Ag4Ni2F9 in C2/c
functional: DFT-HSE06
calculated band gap: 0.0 eV

Ra3As2S8 in P-3m1
functional: r²SCAN+rVV10
calculated band gap: 1.6 eV